First-principles data

* Ba3IrO6 (space group C2/m), (010) surface, 9.0 Å film: HISS (remark: not the ground state; doubtful: the cells may differ in a second way, such as a distortion that only some of them made, so their differences needn't come from the stated change) electron affinity 3.84 eV
* RhTeBr, S-for-Br substitution in a sheet, substitution level 1/12: HSE06 electron affinity 4.96 eV